Simulation summary

compound & case & functional & remark & harmonic mean of the directional hole effective masses [mₑ] \\
\hline
high quartz (SiO$_{2}$) & under an applied pressure of 10 GPa & PBE+D3(BJ) & doubtful & 2.286 \\